r²SCAN predicts that a neutral Se monovacancy (next to 3 Hg and 1 Zn) in HgZnSe2 (Pmn21, #31) (32-atom supercell, elemental reference states) has an energy of formation of 1.75 eV. PET-OMAD-S (machine-learned potential) predicts that a neutral C interstitial in Mg3AgCu2 (P4/mmm) (24-atom cell, from the pure elements) has an energy of formation of 1.80 eV. rev-vdW-DF2 predicts that NbPtS2TeSe (P1, #1) (remark: doubtful: it relaxed to a cell whose proportions differ from the given one's by over 8%) has a DOS within ~0.4 eV of EF of 0.509 states/eV per atom and a mixing enthalpy with respect to Cm NbPtS2Se2 and Cm NbPtS2Te2 of 3.808 meV atom⁻¹. r²SCAN predicts that a neutral N vacancy (next to 4 In) in In4Al2N5As (Cm) (36-atom cell) has a mean outward relaxation of the nearest neighbours around the defect of -0.065 Å and a maximum host-atom displacement of 0.203 Å. PET-MAD-S 1.6 (machine-learned potential) predicts that Fr2TlRhF6 (Fm-3m) has a speed of sound (longitudinal, polycrystalline) of 3.030 km s⁻¹, a polycrystalline transverse sound velocity of 1.625 km s⁻¹ and a Debye temperature derived from elastic moduli of 198.5 K. HSE06 predicts that the (100) surface of ScNbPt2Sn2 (Pmn21) (8.8 Å film) has a computed VBM–CBM gap of 0.27 eV. r2SCAN+rVV10 gives the (110) surface of Ti5TaCo4 (P4/mmm, #123) (8.3 Å thick film) (remark: doubtful: it includes the strain energy of another functional's geometry) an E_surf of 2.53 J m⁻². HSE06 predicts that a neutral Zn monovacancy (site 1 of 4) in Zn4S3Te (R3m, #160) (32-atom supercell, elemental reference states) (remark: doubtful: it includes the strain energy of another functional's geometry) has an energy of formation of 3.24 eV. r²SCAN gives Fe substituting for Cr in TaCrGa (C2/m) (1 in 12) (remark: doubtful) a cell parameter a of 8.680 Å, a b-axis length of 5.068 Å, a unit cell dimension c of 4.931 Å and a volume change per atom of 3.554 %. BEEF-vdW gives Pb incorporated on the Ag sublattice in AgGaTe2 (P-4m2, #115) (1 of 8 replaced) an energy of substitution of 0.52 eV. r²SCAN gives Na substituting for Zr (site 1 of 2) in Hf4Zr3Ti (Pmn21) (1 in 12) an energy of substitution of 2.03 eV. r²SCAN predicts that Cd substituting for Sc in Sc3TiN4 (Pm-3m) (16.7% Cd) has a cell parameter a of 4.490 Å, an average of the 6 shortest interatomic distances from the doping site of 2.331 Å and a volume change per atom of 3.790 %. optPBE-vdW gives a neutral native Y interstitial in BaYB12 (P4/mmm, #123) (supercell of 28 atoms) a DOS within ~0.4 eV of EF of 0.159 states/eV per atom. PBEsol predicts that YZr3C2S2 (P3m1, #156) has a bulk modulus B0 of 161 GPa. PBEsol predicts that the (100) surface of HfTi2N2 (Immm) (9.3 Å film) has an electron work function of 3.33 eV. TM predicts that Bi incorporated on the Se sublattice in a sheet of ScAgP2Se6 (1 of 18 replaced) (remark: doubtful) has an electron work function of 5.04 eV. PET-OMat-S (machine-learned potential) predicts that the (100) surface of MgRh2Zn2 (P4/mbm, #127) (13.8 Å thick film) has an E_surf of 1.36 J m⁻². PBEsol predicts that the (001) surface of Fe2Co (Fmmm, #69) (17.8 Å thick film) has a magnetization M of 2.28 Bohr magnetons per atom. revM06 predicts that Ag substituting for Cu in NaCuMnSe2 (Cm) (1 in 6) has a computed widest band gap in the vicinity of the Fermi level of 3.321 eV, a computed HOMO-LUMO gap of 3.321 eV, a total spin magnetic moment of the cell of 0.000 μB and a largest atomic spin magnetic moment of 4.489 μB. PBEsol predicts that As substituting for S (site 3 of 5) in Mg3Cd3S5Te (Cm) (1 in 15) (remark: doubtful) has a total spin magnetic moment of the cell of 0.000 μB and a largest atomic spin magnetic moment of 0.143 μB. LDA gives Sb incorporated on the Hg sublattice in HgCN2 (P21/c, #14) (1 of 8 replaced) (remark: doubtful: it includes the strain energy of another functional's geometry) an energy of substitution of 0.49 eV. TM gives Ca8Pt5Au (I-4, #82) a DOS within ~0.4 eV of EF of 0.400 states/eV per atom. PBEsol gives Cu substituting for Au in Mg2RhAu (P4/mmm) (1 in 8) a DOS within ~0.4 eV of EF of 0.298 states/eV per atom. HSE06 gives a neutral native Sn interstitial in TiVSn2S8 (C2/m, #12) (supercell of 24 atoms) a DOS within ~0.4 eV of EF of 0.076 states/eV per atom, a degree of spin polarisation around EF of -12.96 %, a total spin magnetic moment of the cell of 3.999 μB and a largest atomic spin magnetic moment of 1.764 μB.